rev-vdW-DF2 run on Q³ α-cristobalite SiO₂(101) surface (4.9 SiOH nm⁻²), band of the skeletal bend at C bonded to three C and Hf (mixed with the skeletal bend at Hf bonded to six C and two O; skeletal bend at CH bonded to two C and Hf; the lower in wavenumber of 2 such; one mode per cell) at the reacting site after the step O-H* + Hf(MeCp)2Me(OMe) → O-Hf(MeCp)Me(OMe)* + MeCpH, 1.6 nm² cell (remark: such values missed their lab check in r2SCAN+rVV10; the product may have lower forms) finished: harmonic vibrational wavenumber ν̃ = 325 cm-1